Computed values

Mg3SSe2(10-10) in P-3m1, 13.1 Å thick layer
functional: LDA
remark: doubtful: it includes the strain energy of another functional's geometry
surface energy: 1.25 J/m2

RuCo(10-10) in P-3m1, 9.2 Å thick layer
functional: PBEsol
remark: doubtful: it includes the strain energy of another functional's geometry
surface energy: 2.94 J/m2